DFT results

coincidence interface of Cu(111) with two sheets of 2H-MoS2, 19:12 lattice match, 6.6° rotation, strains of -0.2% and -0.2% in MoS₂
functional: RPBE+D4
remark: the same calculation in r2SCAN missed its lab check; an idealized interface
work of adhesion, Wad: 1.74 J/m²

bcc W(110) / D022 Al3Ti(112) junction, from bottom to top, 12:3 cell coincidence, strain no more than 1.1%, close-packed rows aligned
functional: RPBE
remark: the same calculation in r2SCAN missed its lab check; an idealized interface
work of adhesion between lower tungsten and upper Al₃Ti: 3.85 J/m²

bcc Mo(110) / 9 atomic planes of O-terminated monoclinic MoO2(010) / bcc Mo(110) junction, written from the bottom layer up, lattice-matched with 12:3:12 surface cells, strains up to 2.8%, close-packed rows misoriented by 12° at the lower interface and 12° at the upper
functional: DFT-r2SCAN
remark: this method missed its lab check; an idealized interface; a layer is distorted or partly rebuilt; a lower structure may exist
Wad between the MoO₂ and the upper Mo: 2.55 J/m²

N-terminated rock-salt TiN(111) / Al-terminated θ-CuAl2(110) junction, bottom-to-top order, 19:7 surface-cell match, maximum strain 1.4%, 10° twist between close-packed rows of successive crystals
functional: DFT-PBEsol
remark: the same calculation in r2SCAN missed its lab check; an idealized interface; a layer is distorted or partly rebuilt; a lower structure may exist
work of adhesion between TiN (bottom) and CuAl₂ (top): 2.98 J/m²

coincidence interface of B20 CoSi(001) with O-terminated α-quartz SiO2(0001), 8:7 lattice match, 0° rotation, strains of 2.9% and 1.8% in SiO₂
functional: RPBE
remark: the same calculation in r2SCAN missed its lab check; an idealized interface; a lower structure may exist; the partner has distorted; the bare oxygen-rich face may have a lower form; the interface was relaxed in a higher electronic state; its electronic or magnetic state is unsure
work of adhesion, Wad: 3.58 J/m²
W_sep, each face keeping its interfacial atoms: 4.11 J/m²

MnP-type NiSi(010) / C11b WSi2(110) junction, bottom-to-top order, 5:8 surface-cell match, maximum strain 2.2%, 2° twist between close-packed rows of successive crystals
functional: DFT-r2SCAN
remark: this method missed its lab check; an idealized interface
work of adhesion between NiSi (bottom) and WSi₂ (top): 3.26 J/m²

the B20 CoSi(001) / one sheet of graphene / B20 CoSi(001) junction, listed from the bottom up, matched at 4:15:4 surface cells, strained by up to 1.5%, each crystal's close-packed rows turned from the last one's by 7° then 7°, taking the sheet's zigzag rows
functional: rev-vdW-DF2
remark: the same calculation in r2SCAN missed its lab check; an idealized interface; a lower structure may exist
work of adhesion (between the graphene and the upper CoSi): 0.43 J/m²

L12 Al3Sc(111) / C54 TiSi2(001) junction, listed from the bottom up, matched at 3:4 surface cells, strained by up to 2.7%, close-packed rows parallel, with a the shortest axis and c the longest
functional: RPBE
remark: the same calculation in r2SCAN missed its lab check; an idealized interface
work of adhesion between Al₃Sc (bottom) and TiSi₂ (top): 2.12 J/m²

FCC Cu (111) / P3̄m1 Pt₂Al₃ (112̄0) heterostructure, bottom-to-top order, 20:3 surface-cell match, maximum strain 1.1%, 14° twist between close-packed rows of successive crystals
functional: RPBE
remark: the same calculation in r2SCAN missed its lab check; an idealized interface
work of adhesion between lower copper and upper Pt₂Al₃: 1.78 J/m²

fcc/B20 interface with Cu(111) ∥ PdAl(001), bottom-to-top order, 17:4 surface-cell match, maximum strain 1.7%, 5° twist between close-packed rows of successive crystals
functional: DFT-r2SCAN
remark: this method missed its lab check; an idealized interface
work of adhesion between lower copper and upper PdAl: 2.30 J/m²

coincidence interface of RuAl(110) with Al-terminated α-Al2O3(0001), 8:5 lattice match, 0° rotation, strains of 2.3% and 0.3% in Al₂O₃
functional: DFT-r2SCAN
remark: this method missed its lab check; an idealized interface; a lower structure may exist; the conductor's atoms have changed the termination; the interface was relaxed in a higher electronic state
work of adhesion, Wad: 1.97 J/m²

bcc Mo(110) / 4 atomic planes of bcc Ta(110) / hcp Ru(0001) junction, written from the bottom layer up, lattice-matched with 5:5:6 surface cells, strains up to 2.6%, close-packed rows misoriented by 0° at the lower interface and 19° at the upper
functional: DFT-PBEsol
remark: the same calculation in r2SCAN missed its lab check; an idealized interface
work of adhesion (between the lower Mo and the Ta): 6.15 J/m²
Dupré work of adhesion of the Ta/upper Ru interface: 5.24 J/m²